Computed values

1. Si(111) with one Cl on each top Si atom, etch step (*Si)2SiCl2 → the surface without it + SiCl2(g) (SiCl2 leaving; once the site has reacted with 1 Cl2), 1.15 nm² supercell: r2SCAN+rVV10 (remark: this method missed its lab check on desorption; an adsorbed atom starts beneath the surface; includes the strain of a crowded layer; other bonds change too) energy of the desorbed gaseous product relative to its adsorbed state 0.12 eV
2. otherwise clean (101̄0)-oriented GaN surface, reaction NH3(g) + C2H5* → NH2* + C2H6(g) (exchange with a surface group; the molecule's H atom bonds to the surface group's C atom, and the rest of the molecule stays on the surface) at a surface Ga atom, co-adsorbed H on an adjacent N, slab supercell with 1.32 nm² surface area per side: RPBE//r2SCAN+rVV10 (remark: not checked against measurements; includes a rearrangement after desorption) energy needed to release the adsorbed product into the gas phase -0.77 eV
3. fluorinated α-Al₂O₃(0001) with 5.1 terminal and 5.1 bridging F per nm², etch step *AlF2 + *O + HF(g) + HF(g) → *AlF2-F + *O-H + HF(g) (HF splitting its H-F bond over AlF2 and O, with a second HF as the proton's relay), cell area 1.37 nm²: r2SCAN+rVV10 (remark: not checked against measurements; a better way to the gas may need less; other bonds change too; the product isn't quite the equation's) energy required to desorb the volatile reaction product 0.66 eV
4. amorphous SiO₂ carrying 2.1 O-bound trimethylsilyl groups and 2.1 OH on each square nanometer, etch step (*O)3Si(OH) + HF(g) + H2O(g) → (*O)2SiF(OH) + *OH + H2O(g) (HF breaking the Si-O back bond, with H2O as the proton's relay), Si center with Si-O distances of 1.60, 1.61, 1.62 and 1.65 Å before reaction, 1.61 Å bond cleaved, 1.45 nm² simulation cell: rev-vdW-DF2//r2SCAN+rVV10 (remark: not checked against measurements; a better way to the gas may need less; one patch of a glass that a learned potential made; one site of one small amorphous model; the product is barely a minimum) energy required to desorb the volatile reaction product 0.41 eV
5. (0001)-oriented β-Si₃N₄ covered by NH₂ and NH species at respective areal densities of 6.0 and 6.0 per nm², etch step (*N)2Si(OH)2 + H2O(g) + H2O(g) → (*N)Si(OH)3 + *NH + H2O(g) (H2O breaking the Si-N back bond, with a second H2O as the proton's relay; once the site has reacted with 1 H2O; the site also has a dative bond to *NH2), cell area 1.50 nm²: HSE06-D3(BJ)//r2SCAN+rVV10 with a ωB97M-V cluster correction (remark: not checked against measurements; a better way to the gas may need less; includes the relief of any strain from the step before; other bonds change too) energy required to desorb the volatile reaction product 0.72 eV
6. Ti(0001) with its terrace covered by 3.4 Br per nm², etch step *TiBr3 + *Br → TiBr4(g) (the Ti is an adatom, and takes Br from the terrace), 1.19 nm² supercell: r2SCAN+rVV10 (remark: not checked against measurements; r2SCAN+rVV10's magnetism here may be an artefact) energy of the desorbed gaseous product relative to its adsorbed state 5.82 eV
7. H-covered InN(000-1), reaction In(CH3)3(g) + H* → In(CH3)2* + CH4(g) (exchange with a surface group; the molecule's C atom bonds to the surface group's H atom, and the rest of the molecule stays on the surface) at a surface N atom, H on three top atoms in four, 1.30 nm² cell: ωB97M-V//r2SCAN+rVV10 (remark: not checked against measurements; includes a rearrangement after desorption) energy needed to release the adsorbed product into the gas phase -0.24 eV